Calculated properties

When a neutral N vacancy in CoN (F-43m) (N-rich) is calculated with DFT (r2SCAN), the formation energy is 0.7 eV.
We ran DFT (r2SCAN) on a neutral vacancy on the oxygen sublattice in RuSiP₃O₁₁ (R-3c) (36f (0.09, 0.22, 0.87), under oxygen-rich growth conditions) and found that its formation energy is 3.6 eV.